DD-PBE0 on HSE06 geometries run on diamond cubic Si (Fd-3m), S on Si's site next to interstitial O, charge +1, spin 1/2, about C1 symmetry, nucleus: Si with 3 Si at 2.31 to 2.32 Å, with the most spin finished: site spin magnetisation (Voronoi-cell integration) = 0.406 electrons